Computed values

Al4SnSb2Se (space group I-42m, #121) (lattice parameters set to Ga4SnSb2Se values) was studied in r²SCAN, where its Debye temperature derived from elastic moduli equals 299.6 K.